Simulation summary

We ran r2SCAN on interstitial H in amorphous In-Ga-Zn oxide (In:Ga:Zn = 2:1:2) (remark: a learned potential made the glass; not checked against measurements; some of its traps are shallow in r2SCAN, and may ionise in a larger cell) and found that its standard deviation over sites of the energy as a hydroxyl beside two trapped electrons less that as a hydride (charge -1) is 0.34 eV.

When interstitial H in amorphous Ga-Zn oxide (Ga:Zn = 1:5) is calculated with HSE06 (relaxed in HSE06) (remark: a learned potential made the glass; not checked against measurements; some of its traps are shallow in r2SCAN, and may ionise in a larger cell), the standard deviation over sites of the energy as a hydroxyl beside two trapped electrons less that as a hydride (charge -1) is 0.26 eV.